Simulation summary

At the r2SCAN on r2SCAN+rVV10 geometries level, a C atom (bonded to 4 C) of intact adsorbed tBuCOOH on (0001) face of ruthenium with 25% of its hcp hollows filled by oxygen in a 2×2 superstructure (adsorption density 0.99 nm⁻²) (remark: the hole is probably overscreened in this small cell) shows a Bader charge of C (with the core hole, counting its charge) of -1.00 e and an adsorbate's gain of Bader electrons with the core hole (which overstates the charge transfer) of 0.36.
At the r2SCAN on r2SCAN+rVV10 geometries level, a C atom (bonded to 3 H and O; one of 3 alike) of gaseous trimethoxy(phenyl)silane (SiPh(OMe)3) (isolated gas-phase molecule) shows a Bader charge of C (ground state) of 0.56 e, a Bader charge of C (with the core hole, counting its charge) of -0.56 e and a range of the initial-state C 1s shifts over the like atoms (highest less lowest) of 0.09 eV.
According to r2SCAN on r2SCAN+rVV10 geometries, a C atom (in C12H27HfO3; bonded to 3 H and C; one of 9 alike) of the adsorbed product of the step O-H* + Hf(OtBu)4 → O-Hf(OtBu)3* + tBuOH on hydroxylated α-Al2O3(0001), with 15.3 bridging OH per nm² (coverage 0.73 per nm²) (remark: the product may have lower forms) has a Bader charge of C (ground state) of 0.00 e, a Bader charge of C (with the core hole, counting its charge) of -1.12 e, an adsorbate's gain of Bader electrons with the core hole (which overstates the charge transfer) of 0.09 and a range of the initial-state C 1s shifts over the like atoms (highest less lowest) of 0.39 eV.
According to r2SCAN on r2SCAN+rVV10 geometries, a C atom (in C2H5; bonded to 2 H and C, and to 3 Mo of the surface) of reacted EtI (split into C2H5 (on Mo) and I (on Mo)) on adsorbate-free Mo (110) facet (adsorption density 0.89 nm⁻²) (remark: other products may be lower) has a Bader charge of C (ground state) of -0.50 e, a Bader charge of C (with the core hole, counting its charge) of -1.21 e and an adsorbate's gain of Bader electrons with the core hole (which overstates the charge transfer) of 0.66.
According to r2SCAN on r2SCAN+rVV10 geometries, a C atom (in a molecule with no bond to the surface; bonded to H and 2 C; one of 5 alike) of intact adsorbed aniline on α-cristobalite SiO2(101) with 2.4 OSiMe3 and 2.4 OH per nm² (coverage 0.61 per nm²) (remark: one of several forms of this termination) has a Bader charge of C (ground state) of 0.04 e, a Bader charge of C (with the core hole, counting its charge) of -1.26 e, an adsorbate's gain of Bader electrons with the core hole (which overstates the charge transfer) of 0.09 and a range of the initial-state C 1s shifts over the like atoms (highest less lowest) of 0.22 eV.
At the r2SCAN on r2SCAN+rVV10 geometries level, a C atom (bonded to H and 2 C) of intact adsorbed MgCp2 on bare Rh(111) (coverage 1.01 per nm²) (remark: partly dissociated, with a bond stretched by over 18%; at best metastable, as a reacted form is lower) shows a Bader charge of C (ground state) of -0.11 e, a Bader charge of C (with the core hole, counting its charge) of -1.24 e and an adsorbate's gain of Bader electrons with the core hole (which overstates the charge transfer) of 0.82.
At the r2SCAN on r2SCAN+rVV10 geometries level, a C atom (in C14H17Ru; bonded to 3 H and C; 3.3 Å above the adsorbate-free surface's top heavy atom) of reacted Ru(EtCp)2 (split into C14H17Ru (on Ir) and H (on Ir)) on bare Ir(111) (coverage 0.98 per nm²) (remark: other products may be lower) shows a Bader charge of C (ground state) of -0.02 e, a Bader charge of C (with the core hole, counting its charge) of -1.13 e and an adsorbate's gain of Bader electrons with the core hole (which overstates the charge transfer) of 0.61.
According to DFT (r2SCAN), nitrogen at an interstitial site paired with interstitial carbon in 4H-SiC (polytype 4H, defect charge +1, positions: Si (4-fold C coordination, 1.89-1.90 Å) and C (4-fold Si coordination, 1.88-1.90 Å)) has a Bader charge of C (mean over 2 atoms 3.9 Å from the defect's centre) of -2.73 e.